Crystal; Space group; Case; Method; Remark; Result
orthorhombic AgAlSnSe4; Imma, no. 74; -; DFT-r2SCAN; doubtful: the gap is so narrow that the bands may be inverted; directionally averaged hole effective mass (harmonic mean) 0.544 m₀
tetragonal SnAs (100); I4mm, no. 107; film 7.9 angstroms in thickness; PET-OMat-S (machine-learned potential); -; E_surf 0.45 J/m²
Zr4Ta2C5; C2/m; (010) surface, 9.7 Å film; BLYP; -; vacuum work function 3.07 eV
orthorhombic ZrCuGa; Pnma, no. 62; -; GAM; doubtful: it includes the strain energy of another functional's geometry; heat of formation -0.43 eV atom⁻¹
Y3AuZn2; P-3m1; (11-20) surface, 7.5 Å film; DFT-HSE06; -; calculated E_g 0.00 eV
tetragonal HfGeO4 (100); P4/nbm, no. 125; film 5.1 angstroms in thickness; DFT-HSE06; -; calculated min. direct gap 5.507 eV
monoclinic Sc3Zn4Al2 (001); C2/m, no. 12; film 7.3 angstroms in thickness; DFT-HSE06; doubtful: it includes the strain energy of another functional's geometry; E_surf 1.29 J/m²
orthorhombic K2CuSb; Cmcm, no. 63; -; DFT-HSE06; -; compression modulus 18 GPa